Simulation summary

Crystal & Case & Functional & Remark & Result \\
\hline
a-InGaZnO$_4$ cooled at a rate of 3 × 10¹² K/s & In atom (bonded to 6 O at 2.07 to 2.25 Å), sample 2, generated by quenching, no defect introduced & LAK on r2SCAN geometries & such values missed their lab check, which had only other elements; a learned potential made the glass & ¹¹⁵In NMR quadrupolar coupling parameter C_Q -138 MHz \\
amorphous indium-zinc oxide (1:1 In:Zn) & In atom (bonded to 5 O; to 6 O without the defect; 2.57 Å from the defect) at an O vacancy (charge +2; the missing O was bonded to 1 In and 3 Zn; nearest metals Zn at 2.0 Å, Zn at 2.2 Å, Zn at 2.5 Å, In at 2.6 Å and Zn at 3.4 Å) & HSE06 on r2SCAN geometries & such values missed their lab check, which had only other elements; a learned potential made the glass & ¹¹⁵In NMR quadrupolar coupling parameter C_Q 200 MHz \\
amorphous InGaZnO_x (In/Ga/Zn molar ratio 4/2/3) & In atom (bonded to 5 O at 2.02 to 2.61 Å), sample 2, generated by quenching, no defect introduced & r2SCAN with semicore states & such values missed their lab check, which had only other elements; a learned potential made the glass & ¹¹⁵In NMR quadrupolar coupling parameter C_Q 219 MHz \\
amorphous In-Ga-Zn oxide (In:Ga:Zn = 3:1:2) & In atom (bonded to 5 O; 3.35 Å from the defect) at an O vacancy holding one H (charge +1; as H on metal; the missing O was bonded to 3 In; nearest metals In at 2.0 Å, In at 2.3 Å, In at 2.5 Å, Zn at 3.6 Å and In at 3.7 Å) & HSE06 on r2SCAN geometries & such values missed their lab check, which had only other elements; a learned potential made the glass & ¹¹⁵In NMR quadrupolar coupling parameter C_Q 166 MHz \\
amorphous indium-gallium oxide (3:1 In:Ga) & In atom (bonded to 5 O at 2.08 to 2.19 Å), sample 1, generated by quenching, no defect introduced & HSE06 on r2SCAN geometries & such values missed their lab check, which had only other elements; a learned potential made the glass & ¹¹⁵In NMR quadrupolar coupling parameter C_Q -167 MHz \\
amorphous InGaZnO_x (In/Ga/Zn molar ratio 4/1/1) & In atom (neighbours O at 2.12, 2.14, 2.15, 2.19 and 2.21 Å; H at 1.95 Å; nearest metal Ga at 3.09 Å; 1.95 Å from the defect) at an O vacancy holding one H (charge +1; as H on metal; the missing O was bonded to 3 In and 1 Ga; nearest metals In at 2.2 Å, In at 2.3 Å, Zn at 2.8 Å, In at 2.8 Å and Ga at 3.3 Å) & r²SCAN & such values missed their lab check, which had only other elements; a learned potential made the glass & ¹¹⁵In NMR quadrupolar coupling parameter C_Q 66 MHz; quadrupolar asymmetry parameter η$_Q$ 0.55 \\